At the WC level, hexagonal MoCo5 (#189) shows a density of states within about 0.2 eV of the Fermi energy of 1.144 states/eV per atom, a DOS spin polarization near E_F of -17.70 % and a maximum atom-resolved spin moment of 0.982 Bohr magnetons.
According to rSCAN, tetragonal MgAg2Sn (#123) has a density of states within about 0.2 eV of the Fermi energy of 0.302 states/eV per atom.